Calculated properties

* Na6In2As3P in #8: r²SCAN+D4 calculated bandgap energy 1.02 eV
* CuAl4 in #166: BEEF-vdW product of resistivity and electron mean free path along the c direction 7.995 10⁻¹⁶ Ω m²
* cubic BaFeO3 in #221, biaxially strained by +2.4% in the (111) plane, cell otherwise fixed: PET-OMat-S (machine-learned potential) (remark: without LO-TO splitting) highest optical phonon frequency at Γ 396 1/cm
* TaTiSi in Fmmm: DFT (r2SCAN) density 9.043 g/cm^3, mean nearest-neighbor separation 2.584 Å, lattice parameter a 4.993 Å, b 8.645 Å, unit-cell edge length c 8.742 Å, mean distance between the tantalum site and the 15 closest atoms 2.998 Å
* AsOBr in #129: SevenNet-0+D3(BJ) (machine-learned potential) second-order elastic constant C44 1.94 GPa, ν_VRH 0.350
* ScSnN in #187: hybrid DFT (HSE06) calculated bandgap energy 0.00 eV
* Sc3N2 in #164, +1% (0001) biaxial strain: DFT-PBEsol DOS within ~0.2 eV of EF 0.310 states/eV per atom, E_strain 3.075 meV per atom, mean in-plane normal stress in the tension-positive convention 3.492 GPa
* AgCoIn2Bi2 in F222: hybrid DFT (HSE06) (remark: doubtful: it relaxed to a cell whose proportions differ from the given one's by over 8%) ΔEf 0.07 eV/atom
* MoTaV2Ge2 in P4mm: WC calculated bandgap energy 0.00 eV
* Ag2HgGeS3Te in #8, +3% (001) biaxial strain: DFT (r2SCAN) (remark: without LO-TO splitting) highest optical phonon frequency at Γ 351 1/cm
* AlGaPSb in #9: LDA (VWN) (remark: doubtful: it includes the strain energy of another functional's geometry) formation energy referenced to the I-42d phases of Al2PSb and Ga2PSb 3.659 meV per atom
* ZrIr2Ni in #123: BEEF-vdW volume 15.1 Å³/atom